1L-NbOCl2 in the NbOI2-type phase, at +2% strain along the metal-oxygen chain axis with the other axis held, relaxed from a polar start
functional: DFT (PBEsol)
remark: the same calculation in r2SCAN+rVV10 missed its lab check
polar displacement of the metals along the metal-oxygen chain axis: 0.179 Å